First-principles data

LaMgAgZn [F-43m, cubic] by r2SCAN meta-GGA → absorption of a small sphere in water (400 to 700 nm) 21 μm²/μm³, absorption of a small sphere in water (700 to 1350 nm) 4.9 μm²/μm³
Fe6RhSi [P4/mmm] by r2SCAN meta-GGA → absorption of a small sphere in water (400 to 700 nm) 15 μm²/μm³, absorption of a small sphere in water (700 to 1350 nm) 4.2 μm²/μm³